DFT results

According to SevenNet-0 (machine-learned potential), Fe₅Pt₂Pd₂Ni (P4mm) has a bulk modulus B of 157 GPa. According to optB88-vdW, W substituting for Hf in tetragonal SrHfO3 (I4/mcm) (1 in 6) (remark: doubtful: the moment doesn't fit the electron count, so bands are partly filled on this k-mesh) has a total magnetization of the cell of 1.875 μ_B and a highest spin moment of any atom of 1.346 μ_B. At the r2SCAN+rVV10 level, the CoAgCu (110) surface (C2/m) (10.1 Å thick) shows a near-Fermi-level density of states (DOS, window half-width ≈ 0.2 eV) of 0.472 states/eV per atom, a spin polarization P close to the Fermi level of -42.49 % and a highest spin moment of any atom of 2.066 μ_B. According to r2SCAN meta-GGA, the SnSi₃C₂Ge₂ (110) surface (Fmm2) (4.9 Å thick) has an electron affinity of 4.1 eV. At the GGA-PBEsol level, the (10-10) surface of Ti5Co (P63/mmc) (14.1 Å film) shows a work function Φ of 3.9 eV. According to HSE06 hybrid DFT, the YB₂C₂ (101) surface (I4/mcm) (12.7 Å thick) (remark: doubtful: it includes the strain energy of another functional's geometry) has a surface energy γ of 1.8 J m-2. According to EAM (force field), the Ta₈Mo (101) surface (I4/mmm) (12.3 Å thick) has a surface energy γ of 2.4 J m-2. According to GGA-PBEsol, a S-on-Te substitution in Pd₂Te₃ (R-3c) (1 out of 18) has a substitution energy E_sub of 0.3 eV. At the GGA-PBEsol level, a Te-on-S substitution (site 1 of 5) in 15R-zinc monosulfide (1 out of 15) shows a substitution energy E_sub of 1.3 eV. At the PET-OMAD-S (machine-learned potential) level, SrGaSi (P-6m2) shows a V/N of 23 Å³ per atom. According to rVV10, HfVSnS₆ (Cm) has a V/N of 22 Å³ per atom. According to r2SCAN meta-GGA, the SrAgCrTe₃ (010) surface (P2₁/m) (6.3 Å thick) has an average nearest-neighbor distance ⟨d_NN⟩ of 2.797 Å, a slab thickness between the outermost nuclei of 5.409 Å and a shortest nearest-neighbor distance of 2.632 Å. At the BEEF-vdW level, the BaAgSF (100) surface (P4/nmm) (8.4 Å thick) shows an ionization energy of 4.3 eV. At the r2SCAN+D3(BJ) level, Hf₃S₄Se₂ (P31m) shows an effective mass of electrons of 0.58 m0. At the vdW-DF level, the CaScCu₂Ga₂ (11-20) surface (P-3m1) (4.3 Å thick) (remark: doubtful: it includes the strain energy of another functional's geometry) shows a surface energy γ of 1.3 J m-2. According to r2SCAN+rVV10+SOC, the MgHg₂S₃ (100) surface (Cmc2₁) (6.1 Å thick) (remark: doubtful: it includes the strain energy of another functional's geometry) has a surface energy γ of 0.4 J m-2. According to HISS, AgAu₃Sn₄Sb₄ (P-43m) has an isotropic shear modulus μ (Hill approximation) of 3.53 GPa, a Hill-averaged Young's modulus of 10.41 GPa, a maximum phonon frequency at Γ (simulation cell) of 116.6 1/cm, an energy of mixing ΔE_mix (reference states: AgSnSb and AuSnSb, both in space group F-43m) of -0.578 meV/atom, a Poisson's ratio ν_H in the Hill approximation of 0.475 and a longitudinal wave speed c_L in a polycrystal of 2.881 km/s. According to GGA-PBEsol, a neutral Hf monovacancy in ScHfZr₆ (Amm2) (32-atom simulation cell, with respect to the elemental phases) has a defect formation energy of 2.5 eV. According to HSE06 hybrid DFT, Sc₂Mn₂CSi₂ (I4/mmm) has a near-Fermi-level density of states (DOS, window half-width ≈ 0.4 eV) of 0.423 states/eV per atom, a spin polarization P close to the Fermi level of 31.06 % and a highest spin moment of any atom of 1.715 μ_B. At the MACE-MPA-0 (machine-learned potential) level, Sb substituting for Se in a sheet of WMoS3Se (1 in 6) shows a substitution energy E_sub of 1.6 eV. According to MACE-MPA-0 (machine-learned potential), Al2SiSe (I-42d) has a V/N of 23 Å³ per atom. According to mBEEF, B₈P₂As₂Bi₃Sb (Pm) has a directionally averaged hole effective mass (harmonic mean) of 0.226 m0. According to r2SCAN+SOC, the NbW₂Mo₄ (110) surface (Fmmm) (6.4 Å thick) has a calculated VBM–CBM gap of 0.0 eV. According to r2SCAN meta-GGA, Co substituting for Pd in VPdNi4 (F-43m) (1 in 4) (remark: doubtful) has a near-Fermi-level density of states (DOS, window half-width ≈ 0.4 eV) of 0.941 states/eV per atom, a spin polarization P close to the Fermi level of -35.18 %, a total magnetization of the cell of 4.083 μ_B and a highest spin moment of any atom of 1.967 μ_B. According to GGA-PBEsol, a Ta-on-Hf substitution in HfMn₄In (F-43m) (1 out of 4) has a substitution energy E_sub of 0.2 eV. At the HSE06 hybrid DFT level, the (0001) surface of Mg4Au2Sn (R-3m) (7.7 Å film) shows a work function Φ of 3.3 eV. At the GGA-PBEsol level, a S-on-O substitution in monteponite (cadmium monoxide) (1 out of 16) shows a near-Fermi-level density of states (DOS, window half-width ≈ 0.4 eV) of 0.202 states/eV per atom. At the GGA-PBEsol level, the aluminum orthoniobate (100) surface (I4₁md) (9.7 Å thick) shows an ionization energy of 7.4 eV. According to GGA-PBEsol, Ag₅BiTe₆ (C2/m) has a near-Fermi-level density of states (DOS, window half-width ≈ 0.4 eV) of 0.493 states/eV per atom. At the TASK level, a two-dimensional (2D) nanosheet of ScAgP₂Se₆ (P-31c) (1 monolayer) shows an ionization energy of 5.9 eV. According to PET-OMAD-S+D3(BJ) (machine-learned potential), Sc₄Rh₅In (P4/mmm) has an isotropic shear modulus μ (Hill approximation) of 58.96 GPa, a Hill-averaged Young's modulus of 157.4 GPa, a C11 of 208.4 GPa, a C12 of 140.2 GPa, a C13 of 126.5 GPa and a C33 of 224.6 GPa. According to GGA-PBEsol, CoPt₂Cu (I4/mmm) has a net magnetization of 0.6 Bohr magnetons per atom.